Computed values

formula  case  method  remark  result
P substituting for Si at the (114)[1-10] symmetric tilt grain boundary in C11b MoSi2  one solute atom per 0.81 nm²  r2SCAN  not checked against measurements  segregation energy from a substitutional site in bulk MoSi2 (negative if bound) (most stable site) -0.44 eV
Al occupying Mo sites at the coincidence-lattice interface of tetragonal MoSi2(110) against Ti-terminated TiN(111)  substituting on the most open Mo site, one solute atom per 0.71 nm², matched at 4:9 surface cells, rotated by 0.1°, TiN strained by 0.9% and 0.6%  r2SCAN  not checked against measurements; an idealized interface, with no sites tried inside the TiN  segregation energy from a substitutional site in bulk MoSi2 (negative if bound) -2.45 eV